DFT results

gallium- and antimony-doped TiO$_{2}$ anatase (4 Ga and 4 Sb in place of titanium in 8 formula units), most stable of the configurations tested, unstressed P2/c structure, axes as in ideal anatase with a ≤ b by PBEsol on r2SCAN+rVV10 geometries (remark: not checked against measurements) → mean Born dynamical charge of gallium in the a direction 3.64 e, average Born effective charge of Ga along the b axis 3.64 e, mean gallium Born dynamical charge along c 3.24 e, mean Born dynamical charge of antimony in the a direction 4.51 e, average Born effective charge of Sb along the b axis 4.51 e, mean antimony Born dynamical charge along c 4.79 e
perovskite SrTiO$_{3}$ with 1 substitutional Ga_Ti and 1 interstitial H in 4 formula units, lowest in energy of the configurations tested, no applied stress, space group Pm, referred to pseudocubic axes a ≤ b ≤ c by PBEsol on r2SCAN+rVV10 geometries (remark: not checked against measurements) → mean Born dynamical charge of gallium in the a direction 4.17 e, average Born effective charge of Ga along the b axis 4.44 e, mean gallium Born dynamical charge along c 3.77 e, mean Born dynamical charge of oxygen in the a direction -2.89 e, average Born effective charge of O along the b axis -2.86 e, mean oxygen Born dynamical charge along c -2.71 e
Ga/Ta-substituted SrTiO$_{3}$ in the perovskite structure (1 Ti-site Ga and 1 Ti-site Ta per 8 f.u.), lowest arrangement found, stress-free, space group R3, pseudocubic axes a ≤ b ≤ c by PBEsol on r2SCAN+rVV10 geometries (remark: not checked against measurements) → mean Born dynamical charge of gallium in the a direction 4.22 e, average Born effective charge of Ga along the b axis 4.22 e, mean gallium Born dynamical charge along c 4.22 e, mean Born dynamical charge of tantalum in the a direction 7.95 e, average Born effective charge of Ta along the b axis 7.95 e, mean tantalum Born dynamical charge along c 7.95 e